First-principles data

Q: What does r²SCAN+rVV10 give for CuMn5Te8 [#216]?
A: The Fermi-level density of states is 0.36 per eV per atom.

Task: estimate the DFT-r2SCAN result for CePSe [#12].
Answer: Fermi-level density of states 0.16 per eV per atom

Task: estimate the r²SCAN+rVV10 result for K2N3 [#43].
Answer: Fermi-level density of states 0.19 per eV per atom

Task: estimate the DFT-r2SCAN result for Mn4Co3Ni [#123].
Answer: Fermi-level density of states 0.64 per eV per atom